* bare TiN(100) vs. a-Al2O3, σ(OH) = 7.2 nm⁻², initial uptake of bis(tert-butylimido)bis(dimethylamido)molybdenum after the inhibitor pyridine (100 Pa; a layer with a one-molecule gap in each cell wherever it stays), precursor pressure at the surface 10 Pa: transition-state theory on rev-vdW-DF2//r2SCAN+rVV10 (no better than guessing on published processes) (remark: this method missed its lab check on sticking probabilities; first steps on ideal surfaces, not a film's selectivity; one patch of a glass that a learned potential made; the limits are for a further step that takes 1 s or no time; the slab has a lower form; this approach missed its lab check on selectivity; uptake on TiN(100) is rough) log₁₀ of uptake rate on TiN(100) over Al2O3 (lower limit, 150 °C) -31.2, log₁₀ of uptake rate on TiN(100) over Al2O3 (lower limit, 250 °C) -29.5, log₁₀ of uptake rate on TiN(100) over Al2O3 (lower limit, 350 °C) -26.9, upper limit of the common logarithm of the ratio of the uptake rate on the (100) surface of TiN to that on Al2O3 at 150 °C -21.1, upper limit of the common logarithm of the ratio of the uptake rate on the (100) surface of TiN to that on Al2O3 at 250 °C -17.7, upper limit of the common logarithm of the ratio of the uptake rate on the (100) surface of TiN to that on Al2O3 at 350 °C -15.2